Simulation summary

tetragonal Sc5Mg2Ni2Au (P4/mbm, tetragonal)
functional: DFT (r2SCAN)
magnitude of the Ni quadrupole coupling constant: 21.1 MHz
highest-frequency Ni NQR line: 12.0 MHz

Ca2CrRhO6 (P21/c)
functional: r²SCAN+U
magnitude of the Cr quadrupole coupling constant: 11.6 MHz
highest-frequency Cr NQR line: 6.09 MHz
V_zz at the Rh nucleus: 9.09 ×10²¹ V/m²
Rh quadrupolar asymmetry parameter η_Q: 0.24

manganoblödite (Na2Mn(SO4)2·4H2O)
functional: r²SCAN+U
magnitude of the Mn quadrupole coupling constant: 13.8 MHz
highest-frequency Mn NQR line: 3.95 MHz
V_zz at the S nucleus: -1.03 ×10²¹ V/m²
S quadrupolar asymmetry parameter η_Q: 0.38
magnitude of the S quadrupole coupling constant: 1.73 MHz
highest-frequency S NQR line: 0.887 MHz

La4BiNTe (Cmcm)
functional: r²SCAN+rVV10
magnitude of the N quadrupole coupling constant: 0.046 MHz
highest-frequency N NQR line: 0.046 MHz
V_zz at the Te nucleus: -8.01 ×10²¹ V/m²
Te quadrupolar asymmetry parameter η_Q: 0.19

orthorhombic Y2ScRuGa3Ge2 (Amm2, orthorhombic)
functional: DFT (r2SCAN)
magnitude of the Ge quadrupole coupling constant: 41.9 MHz
highest-frequency Ge NQR line: 6.97 MHz

tetragonal CrNi2Rh (P4/mmm, tetragonal)
functional: DFT (r2SCAN)
magnitude of the Ni quadrupole coupling constant: 7.44 MHz
highest-frequency Ni NQR line: 3.84 MHz
V_zz at the Rh nucleus: -4.21 ×10²¹ V/m²
Rh quadrupolar asymmetry parameter η_Q: 0.00

monoclinic Rb2ReI2Cl4 (C2/m, monoclinic)
functional: r²SCAN+rVV10
magnitude of the Re quadrupole coupling constant: 545 MHz
highest-frequency Re NQR line: 164 MHz
V_zz at the I nucleus: 49.2 ×10²¹ V/m²
I quadrupolar asymmetry parameter η_Q: 0.00
magnitude of the I quadrupole coupling constant: 818 MHz
highest-frequency I NQR line: 245 MHz

tetragonal MgZr3Ru2 (P4/mmm, tetragonal)
functional: DFT (r2SCAN)
magnitude of the Ru quadrupole coupling constant: 29.3 MHz
highest-frequency Ru NQR line: 8.80 MHz